First-principles data

At the DFT (r2SCAN) level, Sn3Pb5O12 [P1] shows a distance from oxygen to the furthest atom in its first coordination sphere of 2.363 Å. According to r2SCAN+SOC, Sc2NiAl8 [P4/mmm] has a DOS near EF (about ±0.4 eV) of 0.293 states/eV per atom.